crystal, space group, case, functional, remark, result
Pd1 Pt1 S4, P2_1/c, -, r2SCAN+rVV10, -, theoretical smallest direct gap 1.238 eV
Sc3GaN, P63/mmc, -, PBEsol, doubtful, phonon-limited resistivity at 300 K 78 μΩ cm
Co3 Ni1 Si8, Pm-3m, (110)-plane biaxial strain: +4.5%, PET-OMAD-S (machine-learned potential), -, "energy relative to the unstrained cell 40.88 meV/atom; mean in-plane stress, positive in tension 9.991 GPa"
CdSnAsSb, R3m, +1.5% uniaxial strain along [0001], r2SCAN, -, volume 32 Å³/atom
Ba2 F1 In1 O3, P4/nmm, -, HSE06, without LO-TO splitting, top optical phonon 579 cm-1
InB3Sb2As2, Amm2, "-4.5% biaxial strain in the (001) plane, other dimensions held", HSE06, without LO-TO splitting, top optical phonon 673 cm-1
SnGe3Si6, I-4m2, -, LDA, -, volume 21 Å³/atom
Ga2 N4 Zn1 Zr1, I-4, -, evGW@r2SCAN, -, theoretical band gap 3.9 eV
Cs1 Hg1 Li1 Se2, I-4m2, -, DD-r2SCANH, -, theoretical band gap 2.1 eV
Si, Ia-3, -2.4% biaxial strain in the (001) plane, HSE06, -, "energy relative to the unstrained cell 15.17 meV/atom; mean in-plane stress, positive in tension -5.749 GPa"
K1 O2 Rb1 Zn1, I4mm, -, LDA, -, volume 20 Å³/atom
Cu2CdSiTe3S, Cm, -, PBEsol, -, hole mass (harmonic mean over directions) 0.165 m_e; shear modulus (Hill average) 24.29 GPa; Young's modulus (Hill average) 64.41 GPa; highest zone-centre vibration of the computed cell 427.6 cm⁻¹; energy of mixing from Cu2CdSiS4 and Cu2CdSiTe4 in the I-42m structure 24.18 meV/atom; Poisson's ratio (Hill average) 0.326
Cr3SnGe2, P6/mmm, -, vdW-DF-C09, doubtful: it includes the strain energy of another functional's geometry, energy of formation 0.1 eV/atom
Cd5ZnSe3STe2, Cm, -, PET-MAD-S 1.6+D3(BJ) (machine-learned potential), -, energy of formation -0.7 eV/atom
La1 Sb2 Sr1 Zn2, P-3m1, -, r2SCAN, -, energy of formation -0.8 eV/atom
Au1 B1 O2, C2/c, -, r2SCAN+D3(BJ), -, energy of formation -1.4 eV/atom